[PBEsol ΔSCF on r2SCAN+rVV10 geometries] bare monoclinic-phase HfO2 (001) substrate, surface Hf atom (bonded to 4 O, and to O of the adsorbate; 0.8 Å below the adsorbate-free surface's top heavy atom) beside intact adsorbed HCOOH, coverage 0.95 per nm² (remark: its lab check passed, but had no case like this; the surface is metastable, as it has a lower form; at best metastable, as a reacted form is lower; a bond of the surface opens; less sure for a transition metal in a compound): core-level Hf 4f7/2 binding-energy shift (relative to the substrate's own line) = -0.11 eV